Calculated properties

r2SCAN+SOC gives orthorhombic intermetallic Mg$_4$CoSn [Immm] a magnetocrystalline anisotropy energy per unit volume of 0.0010 MJ/m³ and a magnetic anisotropy energy (MAE) of 0.0008 meV per magnetic atom.
r2SCAN+SOC predicts that monoclinic intermetallic Co$_2$Ni$_5$Pt$_2$ [C2/m] has a magnetocrystalline anisotropy energy per unit volume of 0.20 MJ/m³, a magnetic anisotropy energy (MAE) of 0.019 meV per magnetic atom, a μ₀H_K of 0.54 T, a hardness parameter κ of 0.54 and a theoretical maximum energy product of 171 kJ/m³.
r2SCAN+SOC predicts that triclinic BaCl$_8$Ge$_2$Mn [P$\bar{1}$] has a magnetocrystalline anisotropy energy per unit volume of 0.0066 MJ/m³ and a magnetic anisotropy energy (MAE) of 0.013 meV per magnetic atom.
r2SCAN+SOC predicts that tetragonal LiMnVF$_6$ (lithium manganese vanadium fluoride) [P4$_2$nm] has a magnetocrystalline anisotropy energy per unit volume of 0.11 MJ/m³ and a magnetic anisotropy energy (MAE) of 0.036 meV per magnetic atom.
r2SCAN+SOC predicts that tetragonal Y$_2$CoNi$_3$Si$_4$ (yttrium cobalt nickel silicide) [P$\bar{4}$m2] has a magnetocrystalline anisotropy energy per unit volume of -0.048 MJ/m³ and a magnetic anisotropy energy (MAE) of -0.043 meV per magnetic atom.
r2SCAN+SOC gives Ta5FeRu4 [P4/mmm] a magnetocrystalline anisotropy energy per unit volume of 0.69 MJ/m³ and a magnetic anisotropy energy (MAE) of 0.67 meV per magnetic atom.
r2SCAN+SOC gives orthorhombic Mn$_3$Fe$_2$RhAs$_3$ (manganese iron rhodium arsenide) [Amm2] a magnetocrystalline anisotropy energy per unit volume of 0.15 MJ/m³, a magnetic anisotropy energy (MAE) of 0.023 meV per magnetic atom, a μ₀H_K of 0.28 T, a hardness parameter κ of 0.32 and a theoretical maximum energy product of 237 kJ/m³.
r2SCAN+SOC predicts that tetragonal RbCuMnS$_2$ (rubidium copper manganese sulfide) [I$\bar{4}$m2] has a magnetocrystalline anisotropy energy per unit volume of -0.12 MJ/m³ and a magnetic anisotropy energy (MAE) of -0.081 meV per magnetic atom.